Computed values

rhombohedral Y₂PtAl₆Ge₄ (R3̄m) / BEEF-vdW / electronic density of states near the Fermi level (within about 0.4 eV) 0.237 states/eV per atom
orthorhombic Ti₃ZnN (Cmcm), substitutional phosphorus on the nitrogen site, 1 of 6 replaced / LDA / electronic density of states near the Fermi level (within about 0.4 eV) 0.738 states/eV per atom
gamma-Nb4N3 (I4/mmm), Mg substituting for Nb (5-fold site), 12.5% Mg / r2SCAN-L / electronic density of states near the Fermi level (within about 0.4 eV) 0.368 states/eV per atom
Zr6NbRh5 (C2/m), Sc substituting for Zr (next to 2 Nb and 6 Rh), 1 in 12 / optB88-vdW / electronic density of states near the Fermi level (within about 0.4 eV) 0.758 states/eV per atom
trigonal PdAuNiSn₂ (P3m1), substitutional bismuth on the tin site (next to 3 Ni and 3 Pd), 1 of 12 replaced / r2SCAN+SOC / electronic density of states near the Fermi level (within about 0.4 eV) 0.361 states/eV per atom
1T-PtSe2 (P-3m1) / optB86b-vdW / electronic density of states near the Fermi level (within about 0.4 eV) 0.269 states/eV per atom
orthorhombic VW₄Ge₂Si₈ (Fmm2), neutral vanadium on the germanium site, 45-atom supercell / PBEsol / electronic density of states near the Fermi level (within about 0.4 eV) 0.256 states/eV per atom
orthorhombic ZrNiSi₂ (Cmcm) / r²SCAN / electronic density of states near the Fermi level (within about 0.4 eV) 0.226 states/eV per atom
monoclinic La₅Ga₂ (C2/c) / PBEsol / electronic density of states near the Fermi level (within about 0.4 eV) 1.208 states/eV per atom
Ta4Cr2C3 (P3m1) / r²SCAN / electronic density of states near the Fermi level (within about 0.4 eV) 0.409 states/eV per atom
rock-salt ZrN (Fm-3m) / r2SCAN+D3(BJ)-ATM / electronic density of states near the Fermi level (within about 0.4 eV) 0.305 states/eV per atom
Ti5Co2 (P-1), Ta substituting for Ti (12-fold site), 1 in 20 / PBEsol / electronic density of states near the Fermi level (within about 0.4 eV) 1.106 states/eV per atom
Mg6LaSc (P4/mmm) / optB86b-vdW / electronic density of states near the Fermi level (within about 0.4 eV) 0.570 states/eV per atom
triclinic SrZn₃Ga₉ (P1̄) / r2SCAN+SOC / electronic density of states near the Fermi level (within about 0.4 eV) 0.319 states/eV per atom
rhombohedral Ti₂Co₃Ni (R3̄m), substitutional manganese on the titanium site, 1 of 8 replaced / HSEsol (remark: doubtful: the cells may be in different spin or electronic states, so their differences needn't come from the stated change) / electronic density of states near the Fermi level (within about 0.4 eV) 0.521 states/eV per atom
tetragonal Ti₂C (I4₁/amd), substitutional gadolinium on the titanium site, 1 of 16 replaced / HSEsol / electronic density of states near the Fermi level (within about 0.4 eV) 0.369 states/eV per atom / electron spin polarization in an energy window around EF -3.08 % / total magnetization of the cell 7.843 Bohr magnetons / max. atomic spin moment ms 7.041 Bohr magnetons
TiTa5Pt2 (P-4m2) / PBEsol / electronic density of states near the Fermi level (within about 0.4 eV) 0.829 states/eV per atom
hexagonal NbSe₂ (P6₃/mmc), substitutional sodium on the niobium site (site 2 of 2), 1 of 12 replaced / rev-vdW-DF2 / electronic density of states near the Fermi level (within about 0.4 eV) 0.554 states/eV per atom
Ni3Fe3Cu2 (Cmmm) / AM05 / electronic density of states near the Fermi level (within about 0.4 eV) 0.894 states/eV per atom / electron spin polarization in an energy window around EF -55.41 % / max. atomic spin moment ms 2.730 Bohr magnetons
Pt2PdTe6 (P-31m) / LDA / electronic density of states near the Fermi level (within about 0.4 eV) 0.401 states/eV per atom
MgScTiS4 (Imma) / LDA / electronic density of states near the Fermi level (within about 0.4 eV) 0.504 states/eV per atom / electron spin polarization in an energy window around EF 51.36 % / max. atomic spin moment ms 0.812 Bohr magnetons
hexagonal Zr₂InN (P6₃/mmc), substitutional sodium on the zirconium site, 1 of 16 replaced / PBEsol / electronic density of states near the Fermi level (within about 0.4 eV) 0.361 states/eV per atom
orthorhombic Sr₂Zn₅Ge₃ (Cmm2), substitutional lithium on the zinc site (next to 1 Ge and 4 Zn), 1 of 15 replaced / PBEsol / electronic density of states near the Fermi level (within about 0.4 eV) 0.265 states/eV per atom
tetragonal Sc₂Ga₂Al (P4/mbm), neutral gallium-site vacancy, 30-atom supercell / HSE06 / electronic density of states near the Fermi level (within about 0.4 eV) 0.361 states/eV per atom
orthorhombic Fe₆Co₄PtNi (Amm2), substitutional aluminum on the cobalt site (next to 5 Co, 8 Fe and 1 Ni), 1 of 12 replaced / r²SCAN / electronic density of states near the Fermi level (within about 0.4 eV) 0.650 states/eV per atom / electron spin polarization in an energy window around EF -58.18 % / total magnetization of the cell 73.88 Bohr magnetons / max. atomic spin moment ms 2.976 Bohr magnetons
CaNi2O5 (Pmmn), Cu substituting for Ni, 1 in 8 / r²SCAN / electronic density of states near the Fermi level (within about 0.4 eV) 0.259 states/eV per atom / electron spin polarization in an energy window around EF 27.71 % / total magnetization of the cell 7.111 Bohr magnetons / max. atomic spin moment ms 0.837 Bohr magnetons
tetragonal Ni₅GeSi (P4/mmm), neutral silicon on the germanium site, 28-atom supercell / LDA / electronic density of states near the Fermi level (within about 0.4 eV) 0.463 states/eV per atom
rhombohedral Hf₂V₃Fe (R3̄m), substitutional tantalum on the hafnium site, 1 of 8 replaced / vdW-DF-cx / electronic density of states near the Fermi level (within about 0.4 eV) 0.932 states/eV per atom
rhombohedral V₂CS (R3̄m), neutral sulfur-site vacancy, 28-atom supercell / HSE06 / electronic density of states near the Fermi level (within about 0.4 eV) 0.471 states/eV per atom
tetragonal YZrGe (I4/mmm), substitutional arsenic on the germanium site, 1 of 10 replaced / r2SCAN+D3(BJ)+SOC / electronic density of states near the Fermi level (within about 0.4 eV) 0.946 states/eV per atom
tetragonal Fe₄RuSi₇ (I4/mmm), middle impurity pair / LDA / electronic density of states near the Fermi level (within about 0.4 eV) 0.701 states/eV per atom / total magnetization of the cell 0.011 Bohr magnetons / max. atomic spin moment ms 0.003 Bohr magnetons
hexagonal AgCuFe₂O₄ (P6̄m2) / PBEsol (remark: doubtful: it relaxed to a cell whose proportions differ from the given one's by over 8%) / electronic density of states near the Fermi level (within about 0.4 eV) 0.645 states/eV per atom / electron spin polarization in an energy window around EF -83.32 % / max. atomic spin moment ms 0.980 Bohr magnetons